Calculated properties

With r²SCAN, we obtain for Zn replacing N in tantalum nitride (TaN) (P-6m2, No. 187) (chemical potentials bounded by the elemental phases or spontaneous vacancy formation, competing compounds not considered) (remark: not checked against measurements; may not be converged with the cell's size) a dissolution energy of Zn from bulk Zn (Ta-rich) of 6.93 eV and a dissolution energy of Zn from bulk Zn (N-rich) of 9.58 eV.
With r2SCAN+rVV10, we obtain for the ligand transfer F* + AlCl(CH3)2 → CH3* + AlFCl(CH3), which hands CH3 to a top In atom (originally bonded to 6 F; already with 2 CH3 in place of as many F) on InF3 (01-12) surface (surface area of 1.17 nm² per cell) (remark: other bonds change too) a change in zero-point energy from the adsorbed state to the transition state of -0.04 eV, a ZPE(TS) − ZPE(separated reactants) of 0.01 eV and a zero-point energy correction to the reaction energy, from separated reactants to separated products of 0.02 eV.
Calculations on Cr on Mg's site in MgO (Fm-3m) (net spin 2 μB at charge +2 and 3 μB at charge +1) with HISS (remark: such values missed their lab check) yield a relaxation energy in charge state +2, from the equilibrium geometry of charge state +1 of 1.27 eV, a Huang–Rhys S of the final charge state +2 after a vertical transition at the geometry of charge state +1 of 16, an energy of the effective phonon mode at charge +2, 1D configuration coordinate for the +2/+1 transition of 76 meV, a relaxation energy in charge state +1, from the equilibrium geometry of charge state +2 of 1.33 eV, a Huang–Rhys S of the final charge state +1 after a vertical transition at the geometry of charge state +2 of 17 and an energy of the effective phonon mode at charge +1, 1D configuration coordinate for the +2/+1 transition of 74 meV.
With r2SCAN on PBEsol geometries, we obtain for randomly distributed N interstitials in Co (P63/mmc, No. 194) (defect-to-lattice-site ratio 12.0:100, initial spin moments aligned parallel) (remark: this functional tends to overestimate metals' moments) a magnetic moment magnitude averaged over atoms of 1.49 Bohr magnetons and a maximum magnitude of the on-site magnetic moment of 1.99 Bohr magnetons.
With RPBE//rev-vdW-DF2, we obtain for the AlH(CH3)2* → AlH(CH3)* + CH3* step on a mixed Al/Ni-terminated NiAl(110) slab carrying 1.2 co-adsorbed iPr-amd per nm² (1.64 nm² cell, iPr-amd: N,N'-diisopropylacetamidinate) (remark: the clean surface's cell may differ in width) a transition-state destabilisation relative to the clean surface, both energies referenced to the gas (positive = less stable) of 0.52 eV.
With rev-vdW-DF2, we obtain for the reaction Ni(EtCp)2(g) + 4 SiH2I2(g) → NiSi2(s) + 2 cyclo[C(CHCH3)CHCHCHCH](g) + 2 SiI4(g) + 5 H2(g) (remark: this method missed its lab check, putting depositions too far uphill) an electronic energy change of the reaction, ΔE of 0.01 eV, a Gibbs free energy change at 200 °C for gaseous reactants and products each at 1 bar of -2.40 eV, a Gibbs free energy change at 300 °C for gaseous reactants and products each at 1 bar of -2.81 eV and a Gibbs free energy change at 400 °C for gaseous reactants and products each at 1 bar of -3.24 eV.
With r2SCAN+rVV10//rev-vdW-DF2, we obtain for the reaction Al(N(CH3)2)(iPr-amd)* → Al(iPr-amd)* + N(CH3)2* on Al-terminated Ni2Al3(10-11) (iPr-amd: N,N'-diisopropylacetamidinate) (remark: the same calculation in rev-vdW-DF2 missed its lab check) an activation energy from the adsorbed reactant of 0.85 eV.
With r²SCAN, we obtain for a F–O defect pair (F_{i}–O_{i}) in diamond cubic Si (Fd-3m, No. 227) (total spin moment of 1 μB in the 0 charge state and 0 μB in the -1 charge state, with a metastable structure in the 0 charge state) (remark: one charge is never the lowest (negative U); this method missed its lab check) a (0/-1) charge transition level above the VBM of 0.07 eV and a (0/-1) charge transition level below the CBM of 0.70 eV.
With HSE06 on r2SCAN geometries, we obtain for a Ga atom (bonded to 4 O at 1.85 to 1.90 Å) in amorphous gallium-zinc oxide (2:1 Ga:Zn) (quenched structure 8, no defects) (remark: such values missed their lab check; a learned potential made the glass) a ⁷¹Ga C_Q of -16.5 MHz.
Calculations on Se-doped wurtzite ZnO (2.08% anion substitution) (zero stress, Zn48O47Se supercell, homogeneous polarization switching via the layered hexagonal phase) with r2SCAN+rVV10 yield a V/N_cation at the transition state of 22.82 Å3, a ratio of lattice constants c/a at the transition state of 1.313 and a theoretical band gap Eg (at the transition state) of 1.10 eV.
Calculations on the vapor-phase conversion of HfI4 to Hf(CH3N(CH3)NH)I3 by protonolysis with (CH3)2NNH2 (byproduct HI) with transition-state theory with Eckart tunneling on PW6B95-D3(BJ)//ωB97X-D3(BJ) (remark: the same calculation in ωB97M-V missed its lab check on rates) yield a log10 k at 100 °C (high-pressure limit, k in cm³ molecule⁻¹ s⁻¹) of -16.5, a log10 k at 200 °C (high-pressure limit, k in cm³ molecule⁻¹ s⁻¹) of -16.3, a log10 k at 300 °C (high-pressure limit, k in cm³ molecule⁻¹ s⁻¹) of -16.1 and a log10 k at 400 °C (high-pressure limit, k in cm³ molecule⁻¹ s⁻¹) of -15.9.
Calculations on an O atom (bonded to 1 Ga and 3 Zn; 2.56 Å from the defect) at an O vacancy holding two H (charge +2; as one H on metal and a hydroxyl; the missing O was bonded to 1 Ga and 3 Zn; nearest metals Ga at 1.7 Å, Zn at 2.1 Å, Zn at 2.1 Å, Zn at 2.3 Å and Zn at 3.4 Å) in amorphous Ga-Zn oxide (Ga:Zn = 1:5) with r²SCAN (remark: not checked against measurements; a learned potential made the glass; without the cell's charged background, about 0.2 eV higher per unit of positive charge; with the core hole its sign may differ) yield an O 1s BE shift (initial state only) vs. mean O BE of the defect-free film of 0.04 eV and an initial-state contribution to the O 1s binding energy shift, referenced to the same atom with no defect present of 0.21 eV.
With r2SCAN on HSE06 geometries, we obtain for a Ti–Zr defect pair (Ti_{Al}–Zr_{Al}) in wurtzite AlN (charge +1, spin 1/2, about Cs symmetry, nucleus: Zr with 5 N at 2.03 to 2.87 Å, part of the defect, 3.12 Å from the atom with the most spin) a spin density integrated over the atom's Voronoi cell of 0.075 electrons.
Calculations on a Ca–W defect pair (Ca_{Hf}–W_{Hf}) in monoclinic HfO2 (P21/c, No. 14) (charge -1, spin 1/2, about C1 symmetry, nucleus: Hf with 7 O at 2.03 to 2.33 Å, 3.4 Å from the atom with the most spin) with HSE (remark: hardly checked against measurements for such a metal; the isotropic part lacks core polarization) yield a ¹⁷⁷Hf HFC principal value Aii (lowest in magnitude) of 5.53 MHz, an intermediate-magnitude principal value of the ¹⁷⁷Hf hyperfine tensor of 6.17 MHz and a principal component of A(¹⁷⁷Hf) with the largest absolute value of 8.15 MHz.
With optB88-vdW//rev-vdW-DF2, we obtain for the surface reaction CH3CH_ads → CH2CH_ads + H_ads on HfN(100), Hf/N termination (remark: the same calculation in rev-vdW-DF2 missed its lab check) an activation energy from the adsorbed reactant of 0.56 eV.
With r2SCAN+rVV10, we obtain for an O atom (in C7H9MgO3; bonded to C and O; one of 2 alike) of the adsorbed product of the step O-Mg(EtCp)* + O3 → O-Mg(EtCpO3)* (earlier: Mg(EtCp)2 binds at O-H and loses EtCp as EtCpH) on α-cristobalite SiO2(101) surface with 4.9 single silanol groups per nm² (coverage = 0.61/nm2) (remark: the product may have lower forms) a length of the O–C bond of 1.44 Å, an O–O bond length of 1.45 Å and a vertical distance above the highest heavy atom of the adsorbate-free surface of 3.3 Å.
Calculations on a C atom (bonded to 2 H, N and C; C-N 1.46 Å, C-C 1.53 Å; one of 5 alike) of intact adsorbed Hf(NEt2)4 on Ru(0001), with a quarter layer of O in hcp hollows (2×2) (coverage 0.57 per nm²) with PBEsol ΔSCF on r2SCAN+rVV10 geometries (remark: not checked against measurements; a charge-transfer final state, so the main line may lie higher) yield a core-level C 1s binding-energy shift (relative to C bonded to 2 H, N and C in gaseous Hf(NEt2)4, a mean over 8 such atoms, after adding the adsorbate-free surface's work function) of 0.09 eV.
With r²SCAN, we obtain for Ag on Ga's site in CuAu-I ordered InGaAs2 (P-4m2) (net spin 0 μB at charge 0 and 1 μB at charge -1) (remark: the spin is unsure; from an extrapolated curve; such barriers missed their lab check, and real ones can be far lower) a height of the crossing point above the initial-state minimum in the configuration coordinate diagram, hole capture at q = -1 of 0.02 eV.
With ωB97M-V/SMD//B3LYP-D4, we obtain for the first intermediate in the aqueous cleavage of the Ge-O bond of Ge(GeH3)3-OH (a cluster model of germanium) by HF2⁻ (3 further explicit waters, etchant at 1 mol/L, associative path; at this point: adduct) a Wiberg bond order (WBO) of the germanium–oxygen bond to the leaving group of 0.53 and a Wiberg bond index of the newly formed Ge–F bond of 0.16.
Calculations on migration of the Cl interstitial in tantalum carbide (Ta2C) (P-3m1, No. 164) (resting configuration: Cl substituting for C, displaced C atom pushed off its site, maximum-diffusivity direction within the (001) plane, P_HCl = P_H2 = 1 bar, dilute solution assumed, no compound formed) with RPBE + harmonic transition-state theory on rescaled r2SCAN geometries and vibrations (remark: not checked against measurements; the lowest interstitial has a host atom off its site, which may take a high barrier to reach; in the undisturbed crystal it would dissolve less, bind to vacancies more strongly and perhaps move faster; one saddle of the network is mostly a move of host atoms, with an assumed prefactor; one hop wasn't confirmed by a DFT saddle, so a barrier may be higher; reaching this path from the most stable site may cost more) yield a log₁₀ of the permeability Φ (atoms m⁻¹ s⁻¹) at 100 °C of -90.8, a log₁₀ of the permeability Φ (atoms m⁻¹ s⁻¹) at 400 °C of -42.9 and a log₁₀ of the permeability Φ (atoms m⁻¹ s⁻¹) at 800 °C of -20.7.
Calculations on an ordered monolayer of the phosphonic acid C12H24F3O3P (R-PO(OH)2 → RPO3H* + H*, R = 12,12,12-trifluorododecyl, H* on a surface anion) on bare (101) surface of anatase TiO2 with optB88-vdW on rev-vdW-DF2 geometries (remark: not checked against measurements; a small difference, which magnifies errors) yield a differential reaction energy per molecule from 2.58 to 3.45 molecules/nm² (negative = favorable) of -3.4 eV.
With optB88-vdW//rev-vdW-DF2, we obtain for (CH3)3CNH2(ads) on CH2CHCH2-precovered Mo(110) with a CH2CHCH2 areal density of 2.7 × 10^14 cm⁻² (in-plane cell area 1.12 nm²) (remark: the same calculation in rev-vdW-DF2 missed its lab check on clean surfaces) an adsorption energy E_ads (negative = bound) of -1.05 eV and an E_ads − E_ads(clean surface), positive if weaker of 0.35 eV.
Calculations on an ordered monolayer of the alkyne C10H18 (R-C≡CH → RCC* + ½ H2, R = octyl) on bare Al(111) (4.15 molecules per nm², 2 per cell) with BEEF-vdW on rev-vdW-DF2 geometries (remark: not checked against measurements; a thicker slab binds a little more weakly) yield a ΔE_rxn per molecule (vs uncoated surface + gas, negative if favourable) of -0.77 eV.
Calculations on an In atom (bonded to 6 O at 2.11 to 2.38 Å) in amorphous indium-zinc oxide (5:1 In:Zn) (quenched structure 5, no defects) with HSE06 on r2SCAN geometries (remark: such values missed their lab check, which had only other elements; a learned potential made the glass) yield a ¹¹⁵In nuclear quadrupole coupling constant (C_Q) of 168 MHz.